Calculated properties

When aqueous-phase [CoF(OH)(H2O)4]+ (octahedral, singlet) is calculated with ωB97M-V/SMD//B3LYP-D4 with no outer waters, the HOMO energy level (E_HOMO) is -10.507 eV, the LUMO level (possibly a diffuse orbital) is -0.244 eV, the continuum solvation energy is -343.4 kJ mol⁻¹ and the magnitude of the dipole moment with the center of mass as origin is 4.84 D. When the reaction [C2H3O2]* + HfCp2Me2 → Me* + [C2H3O2]Hf(C5H5)2Me (HfCp2Me2 = bis(cyclopentadienyl)dimethylhafnium) at a full inhibitor layer of acetic acid (bound by AcOH + OH* → C2H3O2* + H2O; 3.4 per nm²) on amorphous SiO2 with 4.1 OH per nm² (1.45 nm² cell, gas at 10 Pa) is calculated with transition-state theory on r2SCAN+rVV10 (remark: not checked against measurements; a higher saddle may lie on the way; an unconfirmed saddle; one patch of a glass that a learned potential made; the slab has a lower form; with estimated vibrations), the Arrhenius activation energy of the surface reaction starting from the adsorbed state at 250 °C is 1.12 eV, the log10 of the first-order pre-exponential factor for reaction of the adsorbed species in s⁻¹ at 250 °C is 12.0, the log10 of the first-order rate constant for reaction of the adsorbed species, in s⁻¹, at 250 °C is 1.2, the log10(k_rev/s⁻¹) at 250 °C is -6.3 and the lg of the reactive collision probability at the surface at 250 °C is -9.9.